Calculations on hexagonal Zr₄AlN₃ in P6₃/mmc with SevenNet-l3i5 (machine-learned potential) yield a C44 of 73.40 GPa.
Calculations on rhombohedral KAgBrI in R3m (at 1 GPa) with HSE06@PBE yield a theoretical minimum direct energy gap of 3.376 eV.